Formula & System & Theory & Remark & Result \\
\hline
one Ag atom on free-standing monolayer h-BN with a 21.8° tilt boundary of pentagons and heptagons, with N-N bonds & where it lands from above, in a periodic sheet of 96 atoms & HSE06+rVV10 on r²SCAN+rVV10 geometries & the cell has a second, opposite boundary & highest occupied level relative to vacuum on the atom side -4.60 eV; LUMO energy relative to the vacuum level on the atom's side -3.06 eV \\
single Nb atom on unsupported 1H-phase WS$_2$ monolayer with one W atom removed & as-landed position, N$_{sheet}$ = 80 with PBC & HSE06+rVV10 on r²SCAN+rVV10 geometries & - & highest occupied level relative to vacuum on the atom side -6.17 eV; LUMO energy relative to the vacuum level on the atom's side -5.80 eV \\
free-standing pristine monolayer 1H-MoTe2 & - & r²SCAN+rVV10 & - & absolute HOMO level on the vacuum scale -5.07 eV; energy of the lowest unoccupied state referenced to the vacuum level -3.90 eV \\
isolated Y atom on defective free-standing ML GaS (one V_S, upper face) & binding site reached from above, in-plane periodic sheet, 63 atoms per cell excluding the adatom & r²SCAN+rVV10 & - & highest occupied level relative to vacuum on the atom side -4.55 eV; LUMO energy relative to the vacuum level on the atom's side -3.73 eV \\